Calculated properties

amorphous InGaZnO4, O atom (bonded to 2 Ga and 1 Zn; 3.04 Å from the defect) at an O vacancy holding two H (charge +2; as one H on metal and a hydroxyl; the missing O was bonded to 3 In and 1 Zn; nearest metals In at 2.0 Å, In at 2.3 Å, In at 2.4 Å, Zn at 2.4 Å and Zn at 3.0 Å); r2SCAN (remark: not checked against measurements; a learned potential made the glass; without the cell's charged background, about 0.2 eV higher per unit of positive charge; with the core hole its sign may differ); initial-state O 1s binding-energy shift (relative to its element's mean in the defect-free film): 0.01 eV; initial-state O 1s binding-energy shift (relative to the same atom without the defect): 0.16 eV